At the B2GP-PLYP-D3(BJ)//ωB97X-D3(BJ) level, the gas-phase dissociative electron attachment e⁻ + V(OiPr) → V + OiPr⁻ (remark: not checked against measurements; a ground state's spin is unsure) shows a thermodynamic energy threshold E_thr at 0 K of 2.05 eV.
According to r2SCAN+rVV10, the reaction Si-Si + NH3 → Si-NH2 + H-Si of one molecule with one Si-Si bond in glassy SiO_x at x = 1.5 (Si44O66 structural model) (at one 2.36 Å bond picked for a low product, with the attacked Si bonded to 2 O and 2 Si, and the leaving Si to 2 O and 2 Si at angles of 97°, 115° and 117° to the bond) (remark: not checked against measurements; the glass is a bond-switching model) has a pre-reactive complex energy relative to the separated reactants (free molecule and empty glass) of -0.69 eV.